Ba₂Cu₃P₄ (space group Ibam), r2SCAN structure, axes c < a < b
functional: GGA-PBEsol
product ρλ of resistivity and mean free path (constant mean free path, along a): 24.2 ×10⁻¹⁶ Ω m²
product ρλ of resistivity and mean free path (constant mean free path, along b): 36.5 ×10⁻¹⁶ Ω m²
product ρλ of resistivity and mean free path (constant mean free path, along c): 28.8 ×10⁻¹⁶ Ω m²
product ρλ of resistivity and mean free path (constant mean free path, from the conductivity's mean over directions): 29.0 ×10⁻¹⁶ Ω m²